DFT results

Calculations on the (101) surface plane of Ir3Si (#140) (8.7 Å film) with DFT-PBEsol yield a density of states N(E) averaged over approximately E_F ± 0.2 eV of 0.797 states/eV per atom.
With BEEF-vdW, we obtain for the (001) surface of Ti3MoC3 (Cmcm) (8.6 Å film) a density of states N(E) averaged over approximately E_F ± 0.2 eV of 0.290 states/eV per atom.
Calculations on Y2CuS2Te2O14 (#2) with r2SCAN+rVV10 yield a maximum atom-resolved spin moment of 0.700 μB.
Calculations on neutral V(Si) (site 6 of 7) in TaSi7C8 (#8) (32-atom cell) with r2SCAN+SOC yield a density of states N(E) averaged over approximately E_F ± 0.4 eV of 0.150 states/eV per atom.